Calculated properties

Q: What does r2SCAN+rVV10 give for an inhibitor layer of dichlorodimethylsilane (bound by SiMe2Cl2 + H* → SiC2H6Cl* + HCl) on amorphous SiO2 with 4.1 OH/nm² (surface cell area 1.45 nm², 0.7 molecules nm⁻²) (remark: one patch of a glass that a learned potential made; the slab has a lower form; this layer may not form)?
A: The mean interatomic distance of the Si-O bonds to the surface is 1.62 Å, the average total Bader charge of the largest chemisorbed fragment of a molecule is 0.89 e and the supercell dipole moment change from the uninhibited surface, positive when the positive end points to the vacuum is 0.19 e Å.

Task: estimate the r2SCAN+rVV10 result for an inhibitor layer of (dimethylamino)trimethylsilane (bound by SiMe3(NMe2) + H* → SiC3H9* + C2H7N) on amorphous HfO2 with 6.7 OH/nm² (surface cell area 1.19 nm², 0.8 molecules nm⁻²) (remark: one patch of a glass that a learned potential made; sensitive to the site).
Answer: mean interatomic distance of the Si-O bonds to the surface 1.63 Å, average total Bader charge of the largest chemisorbed fragment of a molecule 0.83 e and supercell dipole moment change from the uninhibited surface, positive when the positive end points to the vacuum -0.01 e Å